Computed values

Q: What does HSE06 give for the MgCd3Te4 (010) surface (space group Cm) (film thickness 9.2 Å)?
A: The E_vac − E_VBM is 6.0 eV.

Task: estimate the PBEsol result for Sn_W in WO3 (tungsten trioxide) (space group P-421m) (1 out of 8) (remark: doubtful: the moment doesn't fit the electron count, so bands are partly filled on this k-mesh).
Answer: total magnetization of the cell 0.863 μ_B and maximum site-projected spin moment 0.070 μ_B